| compound | space group | case | theory | remark | result |
|---|---|---|---|---|---|
| nickel monoaluminide | Pm$\bar{3}$m, No. 221 | isotropic in-plane tensile strain, (111) orientation, out-of-plane lattice spacing optimized | r²SCAN | past the first instability in r2SCAN | volumetric strain under a biaxial strain of 22% 41.5 %; volumetric strain under a biaxial strain of 24% 45.7 % |
| titanium disilicide | Fddd, No. 70 | C54 cell with b < a < c, fully relaxed shear deformation in the (001)[010] slip system | r²SCAN | - | volumetric strain at a shear strain of 21% 0.8 % |
| tantalum metal | Im$\bar{3}$m, No. 229 | [111] tensile deformation with full transverse and shear relaxation | r²SCAN | the structure may change to another form before the highest stress | volumetric strain at a tensile strain of 9.4% 2.6 %; volumetric strain at a tensile strain of 10% 2.7 %; volumetric strain at a tensile strain of 12.5% 3.4 %; volumetric strain at a tensile strain of 15% 4.4 %; volumetric strain at a tensile strain of 17.5% 5.5 %; volumetric strain at a tensile strain of 20% 6.7 % |
| ZrN | Fm-3m | in shear on (111) along [11-2], other stresses relaxed | r²SCAN | - | volumetric strain at a shear strain of 1.4% 0.0 %; volumetric strain at a shear strain of 3.5% 0.1 %; volumetric strain at a shear strain of 7% 0.4 %; volumetric strain at a shear strain of 10.5% 0.8 %; volumetric strain at a shear strain of 14% 1.5 %; volumetric strain at a shear strain of 17.5% 2.4 % |